First-principles data

Compound & Case & Method & Remark & Result \\
\hline
clean Si(001)-(2×1) apart from the reaction site & reaction SbH* → Sb* + H* (decomposition of an adsorbed fragment; the group's H moves to a surface Si atom that is two bonds from its site) bridging the two atoms of one dimer (Si and Si), 2.36 nm² cell & HSE06-D3(BJ)//r2SCAN+rVV10 & r2SCAN+rVV10 missed its lab check on barriers & Ea 0.54 eV; reverse barrier 0.89 eV \\
a-SiO2 surface at a coverage of 4.1 Si-CH3 nm⁻² & etch step (*O)3Si(CH3) + HF(g) + H2O(g) → (*O)2SiF(CH3) + *OH + H2O(g) (HF breaking the Si-O back bond, with H2O as the proton's relay), at the Si that starts bonded to O at 1.62, O at 1.64, O at 1.67 and C at 1.85 Å, whose 1.62 Å bond breaks, 1.45 nm² cell & rev-vdW-DF2//r2SCAN+rVV10 & r2SCAN+rVV10 missed its lab check on barriers; may include the release of crowding strain; one patch of a glass that a learned potential made; one site of one small amorphous model & activation energy from the adsorbed state 0.88 eV; ΔETS vs. isolated reactants -0.17 eV; Ea,rev (from adsorbed products) 0.49 eV \\